Simulation summary

YCoGe (space group Pnma) by r²SCAN -> density 6.83 g/cm³, energy above competing phases 26 meV/atom, cohesive energy 4.87 eV/atom, states at Fermi level 0.46 per eV per atom
Sc₅CAs₃ (space group P6₃/mcm, no. 193) by r²SCAN -> density 4.81 g/cm³, energy above competing phases 52 meV/atom, cohesive energy 5.26 eV/atom, states at Fermi level 0.54 per eV per atom